Calculated properties

formula	space group	system	theory	remark	defect formation energy with EF halfway between the VBM and CBM [eV]
shcherbinaite (vanadia)	-	chlorine-for-oxygen substitution, Wyckoff 4e, fractional coordinates (0.25, 0.1, 0.49), defect formation energy minimized over allowed chemical potentials	r²SCAN+rVV10 with HSE06 band edges	further charges may be stable	0.60
Na14Cd2O9	P-3	F on O's site, site 1a at 0 0 0, in the growth that favours it most	r²SCAN with HSE06 band edges	further charges may be stable	-0.10
orthorhombic Ba4RhSbO8	Cmmm, No. 65	potassium-for-barium substitution, 4j site at (0, 0.14, 0.5), most favorable growth conditions for the defect	r²SCAN with HSE06 band edges	further charges may be stable	0.79
rhombohedral SrTiO3 (strontium titanium oxide)	R-3c, No. 167	titanium interstitial, at the chemical potential limit most favorable to the defect	r²SCAN with HSE06 band edges	further charges may be stable; By its imaginary polar vibration the perfect crystal would distort at 0 K, and these numbers are for the undistorted form	-1.86
triclinic Ca2ZrTiSi2O10	P-1, No. 2	aluminum-for-zirconium substitution, at the chemical potential limit most favorable to the defect	r²SCAN with HSE06 band edges	-	0.78
monoclinic Ca9CdO10	C2/m, No. 12	cobalt-for-cadmium substitution, at the chemical potential limit most favorable to the defect	r²SCAN with HSE06 band edges	further charges may be stable	0.89
tetradymite-type Bi2Te2Se	R-3m, No. 166	manganese-for-bismuth substitution, at the chemical potential limit most favorable to the defect	r²SCAN+rVV10 with HSE06 band edges	-	0.61
SrNH	Pnma	H vacancy, in the growth that favours it most	r²SCAN with HSE06 band edges	-	0.82
rhombohedral RbDyO2	R-3m, No. 166	chlorine-for-oxygen substitution, at the chemical potential limit most favorable to the defect	r²SCAN with HSE06 band edges	further charges may be stable	1.57
rhombohedral RbSn2(PO4)3	R-3, No. 148	rubidium interstitial, at the chemical potential limit most favorable to the defect	r²SCAN with HSE06 band edges	-	1.66
calcium metagermanate wollastonite	P-1, No. 2	antimony-for-germanium substitution, Wyckoff position 2i (0.23, 0.11, 0.32), at the chemical potential limit that most favours the defect	r²SCAN with HSE06 band edges	-	1.42
triclinic Hf2ON2	P1, No. 1	carbon-for-nitrogen substitution, 1a position (0.98, 0.2, 0.92), optimal growth conditions for forming this defect	r²SCAN with HSE06 band edges	-	2.49
rhombohedral KTlO2	R-3m, No. 166	potassium interstitial, at the chemical potential limit most favorable to the defect	r²SCAN with HSE06 band edges	-	2.04
orthorhombic Ca4MgSi2N6	Fddd, No. 70	antisite calcium on the magnesium sublattice, at the chemical potential limit most favorable to the defect	r²SCAN with HSE06 band edges	-	0.39
trigonal Li2HfF6 (lithium hexafluorohafnate)	P-31m, No. 162	aluminum-for-hafnium substitution, at the chemical potential limit most favorable to the defect	r²SCAN with HSE06 band edges	further charges may be stable	-0.71
monoclinic bismuth scandate	-	zirconium-for-scandium substitution, Wyckoff 4e, fractional coordinates (0, 0.25, 0.25), defect formation energy minimized over allowed chemical potentials	r²SCAN with HSE06 band edges	-	-0.14
trigonal SrBi2O6	P-31m, No. 162	strontium interstitial, reservoirs: phases into which the host would decompose	r²SCAN with HSE06 band edges	further charges may be stable	0.66
orthorhombic LaTa3O9	Pnma, No. 62	manganese-for-tantalum substitution, 4a position (0, 0, 0), optimal growth conditions for forming this defect	r²SCAN with HSE06 band edges	further charges may be stable	0.16
ilmenite zinc metastannate	-	zinc interstitial, at the chemical potential limit most favorable to the defect	r²SCAN with HSE06 band edges	further charges may be stable	-0.96
tetragonal BaZrN2	P4/nmm, No. 129	niobium-for-zirconium substitution, at the chemical potential limit most favorable to the defect	r²SCAN with HSE06 band edges	further charges may be stable	-0.55
tetragonal KAgO	I4/mmm, No. 139	cadmium-for-silver substitution, at the chemical potential limit most favorable to the defect	r²SCAN with HSE06 band edges	-	0.97
orthorhombic Ba3Al2F12	Pnnm, No. 58	aluminum interstitial, at the chemical potential limit most favorable to the defect	r²SCAN with HSE06 band edges	-	0.66
orthorhombic Ba2Bi2O7	Imma, No. 74	lanthanum-for-barium substitution, 4a position, fractional coordinates 0, 0, 0, equilibrated with the crystal's decomposition phases	r²SCAN with HSE06 band edges	further charges may be stable; Its formation energy is below zero at every Fermi level, so either the crystal takes up this defect in bulk, or a competing phase that would limit it isn't listed	-1.19
monoclinic Ba2LaTaO6	C2/m, No. 12	chromium-for-tantalum substitution, at the chemical potential limit most favorable to the defect	r²SCAN with HSE06 band edges	-	1.11
hexagonal RbMgF3	P63/mmc	interstitial Rb, in the growth that favours it most	r²SCAN with HSE06 band edges	-	2.16
α-PbO2-type germanium oxide	Pbcn, No. 60	aluminum-for-germanium substitution, at the chemical potential limit most favorable to the defect	r²SCAN with HSE06 band edges	further charges may be stable	0.82
monoclinic BaGa2Ge2O8	P21/c, No. 14	cobalt-for-gallium substitution, Wyckoff 4e, fractional coordinates (0.43, 0.08, 0.73), defect formation energy minimized over allowed chemical potentials	r²SCAN with HSE06 band edges	further charges may be stable	0.82
scheelite-type CaZnF4	-	hydrogen interstitial defect, at the chemical potential limit most favorable to the defect	r²SCAN with HSE06 band edges	-	0.48
trigonal TmAcWO6	P312, No. 149	niobium-for-tungsten substitution, at the chemical potential limit most favorable to the defect	r²SCAN with HSE06 band edges	-	0.36
CeHf3O8	P-1	Al on Hf's site, site 2i at 0.23 0.71 0.99, in the growth that favours it most	r²SCAN with HSE06 band edges	further charges may be stable	1.38
δ′-strontium metasilicate	-	manganese-for-strontium substitution, Wyckoff 4e, fractional coordinates (0.26, 0.59, 0.34), defect formation energy minimized over allowed chemical potentials	r²SCAN with HSE06 band edges	further charges may be stable	1.09
monoclinic Bi10O12(SeO4)3	C2, No. 5	lead-for-bismuth substitution, 4c site (0.24, 0.5, 0.82), in equilibrium with the host's decomposition products	r²SCAN with HSE06 band edges	further charges may be stable	-0.01